Computed values

1. SiGe (P63/mmc): MACE-MPA-0 (machine-learned potential) V/N 18 Å3/atom